Simulation summary

At the optPBE-vdW level, Pt substituting for Ge in hexagonal-diamond Ge (P63/mmc) (1 in 36) shows a calculated energy gap between occupied and unoccupied states of 0.000 eV.
At the r2SCAN-L level, Cr8B3C (P422, No. 89) shows a near-Fermi-level density of states (DOS, window half-width ≈ 0.4 eV) of 0.840 states/eV per atom and a ΔE_mix vs. I4/mcm Cr2B and I4/mcm Cr2C of -2.087 meV per atom.
According to DFT (PBEsol), MgZrSb (P4/nmm, No. 129) (remark: without LO-TO splitting) has a top zone-centre optical mode of 253 1/cm.
At the HSEsol level, the (110) facet of Rh3Ni (Pmmm, No. 47) (d_slab = 4.3 Å) shows a calculated bandgap of 0.0 eV.
At the hybrid DFT (HSE06) level, Cl substituting for O (4-fold site) in TiTa3O6 (R-3, No. 148) (1-in-24 replacement) (remark: doubtful: the step to a band edge, which was taken from another method's bands, may not hold here) shows a calculated widest band gap in the vicinity of the Fermi level of 0.642 eV.
According to DFT (PBEsol), Au2Ag2SnBi (I4mm, No. 107) has a formation energy from the elements of -0.1 eV per atom.
According to PET-OMat-S (machine-learned potential), CoNi5Al9 (R3, No. 146) has a volume per atom of 14 Å^3/atom.
According to hybrid DFT (HSE06), PtAu3Ag4 (P-1) has a near-Fermi-level density of states (DOS, window half-width ≈ 0.4 eV) of 0.263 states/eV per atom.
According to optB88-vdW, the (11-20) facet of WAlN2 (P3m1, No. 156) (d_slab = 4.5 Å) has a calculated minimum vertical band gap of 0.308 eV.
At the DFT (PBEsol) level, a neutral Te antisite on the I site in a sheet of CoTeI (supercell of 36 atoms) (remark: doubtful: the moment doesn't fit the electron count, so bands are partly filled on this k-mesh) shows a total magnetic moment per cell of 0.741 μ_B and a max. atomic spin moment m_s of 0.163 μ_B.
At the PBEsol+SOC level, Ge substituting for Si in CaMnFeSi2 (I-4m2, No. 119) (25% Ge doping) shows a near-Fermi-level density of states (DOS, window half-width ≈ 0.4 eV) of 0.621 states/eV per atom, a total magnetic moment per cell of 6.872 μ_B, a max. atomic spin moment m_s of 2.205 μ_B and a maximum magnitude of the site-projected orbital moment of 0.061 μ_B.
According to hybrid DFT (HSE06), the (10-10) surface of BaCa3Pd (P63/mmc) (21.1 Å film) (remark: doubtful) has a near-Fermi-level density of states (DOS, window half-width ≈ 0.2 eV) of 0.750 states/eV per atom.